At the RPBE//rev-vdW-DF2 level, the reaction Ru(PhEt)(chd)* → Ru(PhEt)* + chd* on Ru(0001) precovered with 3.8 NH per nm² (1.59 nm² cell, PhEt: ethylbenzene, chd: 1,3-cyclohexadiene) (remark: the path may rise further; only an estimate, as no saddle converged; the reactant is unbound in this method, so this means little) shows an intrinsic activation energy of the surface step, from the adsorbed reactant of 1.62 eV.